{"formula": "low-density non-crystalline InGaZnO₄ (mass density 5.24 g/cm³)", "case": "O atom (bonded to 1 In, 1 Ga and 1 Zn; 3.74 Å from the defect) (the higher in coupling of 2 such) at an O vacancy holding one H (charge +1; as H on metal; the missing O was bonded to 1 Ga and 2 Zn; nearest metals Ga at 1.9 Å, Zn at 2.1 Å, Zn at 2.2 Å, Zn at 3.0 Å and Ga at 3.0 Å)", "xc": "HSE06 on r²SCAN geometries", "remark": "such values missed their lab check; a learned potential made the glass; includes a lasting rearrangement of the glass", "¹⁷O QCC (C_Q) [MHz]": 5.32}